trirutile Ta2VO6 by LDA+U (remark: not the ground state) => largest spin moment on one atom 2.502 μB